bcc platinum by r2SCAN -> volumetric mass density 20.87 g/cm^3, mean NN distance 2.722 Å, lattice parameter along the a axis 3.143 Å, smallest separation between any platinum atom and another atom 2.722 Å; vs lab value: Pt (fcc, Fm-3m): density 21.4 g/cm³ (293 K)
hexagonal diamond silicon in P6_3/mmc by PBEsol -> volumetric mass density 2.326 g/cm^3, mean NN distance 2.348 Å, lattice parameter along the a axis 3.826 Å, lattice parameter c 6.326 Å, smallest separation between any silicon atom and another atom 2.348 Å; vs lab value: a = 3.8, c = 6.28 Å (Si(IV), hexagonal hP4, 293 K, metastable phase); Si (phase not stated): density 2.33 g/cm³ (p+ diffused layer)